DFT results

Task: estimate the DFT-r2SCAN result for the calcium ruthenium oxide Ca2Ru2O7 (Imma).
Answer: largest on-site spin moment 1.752 μ_B

Q: What does DFT-PBEsol give for the (001) face of VOF (P4_12_12) (6.1 Å film)?
A: The largest on-site spin moment is 1.676 μ_B.

Task: estimate the AM05 result for the rubidium ruthenium chloride RbRuCl6 (R-3m).
Answer: largest on-site spin moment 1.795 μ_B

Q: What does DFT-HSE06 give for a neutral calcium vacancy (V_{Ca}) (site 1 of 2) in calcium chromium nitride Ca3CrN3 (Cmcm) (28-atom cell) (remark: doubtful: differences from other cells or methods may come from unequal k-meshes, smearings or other settings)?
A: The largest on-site spin moment is 0.836 μ_B.

Q: What does DFT (LDA) give for an iridium dopant on a strontium site (Ir_{Sr}) (10-fold site) in palmierite-type Sr3V2O8 (1 in 6) (remark: doubtful: differences from other cells or methods may come from unequal k-meshes, smearings or other settings)?
A: The largest on-site spin moment is 2.191 μ_B.

Q: What does DFT-r2SCAN give for an iron dopant on a ruthenium site (Fe_{Ru}) in palladium ruthenium fluoride PdRuF6 (R-3) (1 in 4)?
A: The largest on-site spin moment is 4.090 μ_B.

Q: What does DFT (LDA) give for a two-dimensional crystal of calcium manganese chloride CaMnCl4?
A: The largest on-site spin moment is 4.798 μ_B.

Q: What does DFT-HSE06 give for the tungsten iron phosphide W2Fe3P (P6_3/mmc)?
A: The largest on-site spin moment is 2.762 μ_B.